DFT results

| Formula | Symmetry | Functional | Hole effective mass (harmonic mean over directions) [mₑ] |
|---|---|---|---|
| Al7PSb6 | I-4m2 | r²SCAN | 0.221 |